Calculated properties

Crystal; Space group; Functional; Remark; Formation energy referenced to the P4mm phases of SrPbZrTiO6 and SrPbSnTiO6 [meV per atom]
Sr2Pb2ZrSnTi2O12; I4mm, tetragonal; WC; doubtful: it includes the strain energy of another functional's geometry; -5.450